Simulation summary

Formula, Symmetry, System, Method, Remark, Defect formation energy [eV]
Zr3Hf2Sb3, P63/mcm, "neutral hydrogen at an interstitial site (H_i), 32-atom cell, from the pure elements", PBEsol, -, -0.98
CrCuBaTe3, P21/m, "neutral tellurium interstitial (Te_i), 24-atom cell, from the pure elements", HSE06, doubtful: it includes the strain energy of another functional's geometry, 0.84